DFT results

crystal  symmetry  functional  result
PbCuOsO5  C2/c  r2SCAN+U  field gradient's asymmetry (Pb) 0.17
intermetallic LaPdAu  P-62m  r²SCAN  field gradient's asymmetry (La) 0.10; field gradient Vzz (Au) 14.6 ×10²¹ V/m²; field gradient's asymmetry (Au) 0.89
intermetallic PdPt2Ga2  C2/m  r²SCAN  field gradient's asymmetry (Pd) 0.11; field gradient Vzz (Pt) 15.2 ×10²¹ V/m²; field gradient's asymmetry (Pt) 0.40
intermetallic NbMnNiPt  Pmmm  r²SCAN  field gradient's asymmetry (Nb) 0.59; field gradient's asymmetry (Mn) 0.24